Calculated properties

GGA-PBEsol predicts that monoclinic BiInS3 (space group P21/m, No. 11) has a heat of formation of -0.49 eV per atom.
PET-MAD-S 1.6 (machine-learned potential) predicts that monoclinic CsRbAuF6 (space group Cm, No. 8) has a heat of formation of -2.07 eV per atom.
rVV10 predicts that orthorhombic AgHSe (space group Aem2, No. 39) has a heat of formation of 0.01 eV per atom.
BLYP gives tetragonal Ba2GeTe2F2 (space group P-4m2, No. 115) a heat of formation of -2.38 eV per atom.
BLYP predicts that trigonal Co2SiGe2 (space group P-3m1, No. 164) has a heat of formation of 0.06 eV per atom.
HSE predicts that trigonal SnWSSe3 (space group P3m1, No. 156) (remark: doubtful: it includes the strain energy of another functional's geometry) has a heat of formation of -0.27 eV per atom.
HSE gives RuPtGeSi (space group Pmc21) (remark: doubtful: it includes the strain energy of another functional's geometry) a heat of formation of -0.69 eV per atom.
MACE-MPA-0 (machine-learned potential) gives Mn2FeCoAl8 (space group I4/mmm) a heat of formation of -0.34 eV per atom.